{"compound": "monoclinic dicopper tin trisulfide", "method": "vdW-DF2", "remark": "the same as without the splitting, since it is a metal in vdW-DF2", "maximum Gamma-point phonon wavenumber with the LO-TO correction [cm-1]": 291}
{"compound": "Nb2AlC MAX phase", "space_group": "P63/mmc", "method": "MS2", "remark": "the same as without the splitting, since it is a metal in MS2", "maximum Gamma-point phonon wavenumber with the LO-TO correction [cm-1]": 651}
{"compound": "NaCl-type potassium iodide", "method": "r2SCAN+D4", "maximum Gamma-point phonon wavenumber with the LO-TO correction [cm-1]": 139, "zone-center LO phonon frequency [cm-1]": 139, "observed": "zone-centre LO phonon = 139 cm⁻¹ (rock-salt, single crystal, from assignment of second-order Raman spectra)"}
{"compound": "normal spinel magnesium aluminate", "method": "HSEsol", "maximum Gamma-point phonon wavenumber with the LO-TO correction [cm-1]": 869}
{"compound": "trigonal BiTeI (bismuth telluroiodide)", "space_group": "P3m1", "method": "r2SCANh", "maximum Gamma-point phonon wavenumber with the LO-TO correction [cm-1]": 155}
{"compound": "rock-salt CaSe", "space_group": "Fm-3m", "method": "revPBE", "maximum Gamma-point phonon wavenumber with the LO-TO correction [cm-1]": 247, "zone-center LO phonon frequency [cm-1]": 247, "observed": "zone-centre LO phonon = 220 cm⁻¹"}
{"compound": "spinel LiTi2O4", "method": "optB86b-vdW", "remark": "the same as without the splitting, since it is a metal in optB86b-vdW", "maximum Gamma-point phonon wavenumber with the LO-TO correction [cm-1]": 626}
{"compound": "rock salt rubidium fluoride", "space_group": "Fm-3m", "method": "PBE+D3", "maximum Gamma-point phonon wavenumber with the LO-TO correction [cm-1]": 263, "zone-center LO phonon frequency [cm-1]": 263, "observed": "zone-centre LO phonon = 286 cm⁻¹ (NaCl structure, 80 K, inelastic neutron scattering)"}
{"compound": "scheelite-type barium tungstate", "space_group": "I4_1/a", "method": "HSE06 hybrid DFT", "maximum Gamma-point phonon wavenumber with the LO-TO correction [cm-1]": 959}
{"compound": "3C-SiC", "space_group": "F-43m", "method": "DFT-LDA", "maximum Gamma-point phonon wavenumber with the LO-TO correction [cm-1]": 973, "zone-center LO phonon frequency [cm-1]": 973, "observed": "zone-centre LO phonon = 970 cm⁻¹ (β)"}
{"compound": "rutile zinc fluoride", "method": "r2SCAN0", "maximum Gamma-point phonon wavenumber with the LO-TO correction [cm-1]": 538}
{"compound": "cesium silver bismuth bromide double perovskite", "method": "revPBE+D3", "maximum Gamma-point phonon wavenumber with the LO-TO correction [cm-1]": 173}
{"compound": "gurimite (barium orthovanadate)", "method": "RPBE", "maximum Gamma-point phonon wavenumber with the LO-TO correction [cm-1]": 888}
{"compound": "ZrS3", "space_group": "P21/m", "method": "PBE+D3", "maximum Gamma-point phonon wavenumber with the LO-TO correction [cm-1]": 514}
{"compound": "rock salt lanthanum monosulfide", "space_group": "Fm-3m", "method": "B3LYP", "remark": "the same as without the splitting, since it is a metal in B3LYP", "maximum Gamma-point phonon wavenumber with the LO-TO correction [cm-1]": 246}
{"compound": "scheelite-type SrMoO4", "space_group": "I41/a", "method": "PBEsol, harmonic, on the crystal relaxed again in that", "maximum Gamma-point phonon wavenumber with the LO-TO correction [cm-1]": 903}
{"compound": "BaMnO3", "space_group": "P63mc", "method": "RPBE", "maximum Gamma-point phonon wavenumber with the LO-TO correction [cm-1]": 634}
{"compound": "rock salt strontium selenide", "space_group": "Fm-3m", "method": "HSEsol", "maximum Gamma-point phonon wavenumber with the LO-TO correction [cm-1]": 206, "zone-center LO phonon frequency [cm-1]": 206, "observed": "zone-centre LO phonon = 201 cm⁻¹"}
{"compound": "chalcostibite copper antimony disulfide", "method": "r2SCANh", "maximum Gamma-point phonon wavenumber with the LO-TO correction [cm-1]": 360}
{"compound": "fluorite-type strontium chloride", "method": "r2SCAN0", "maximum Gamma-point phonon wavenumber with the LO-TO correction [cm-1]": 231, "zone-center LO phonon frequency [cm-1]": 231, "observed": "zone-centre LO phonon = 243 cm⁻¹ (fluorite)"}
{"compound": "ZnSe (zinc selenide)", "method": "r2SCAN+rVV10", "maximum Gamma-point phonon wavenumber with the LO-TO correction [cm-1]": 252, "zone-center LO phonon frequency [cm-1]": 252, "observed": "zone-centre LO phonon = 253 cm⁻¹ (cubic, 298 K, Raman scattering)"}
{"compound": "chalcopyrite silver gallium sulfide", "method": "revPBE+D3", "maximum Gamma-point phonon wavenumber with the LO-TO correction [cm-1]": 393}
{"compound": "CaO (calcium oxide)", "method": "revPBE+D3", "maximum Gamma-point phonon wavenumber with the LO-TO correction [cm-1]": 558, "zone-center LO phonon frequency [cm-1]": 558, "observed": "zone-centre LO phonon = 570 cm⁻¹ (rocksalt)"}
{"compound": "Sc3CrO6", "space_group": "R-3", "method": "r2SCAN+D3", "remark": "with HSE06's ε∞", "maximum Gamma-point phonon wavenumber with the LO-TO correction [cm-1]": 764}